clean ruthenium (0001) surface, reaction IMe → C5H7N2* + H* (by C-H scission; IMe = 1,3-dimethylimidazol-2-ylidene), 1.01 nm² periodic slab model by rev-vdW-DF2//r2SCAN+rVV10 (remark: r2SCAN+rVV10 missed its lab check on barriers) -> activation barrier relative to the adsorbed state 0.68 eV, energy of the transition state with respect to the separated reactants -2.08 eV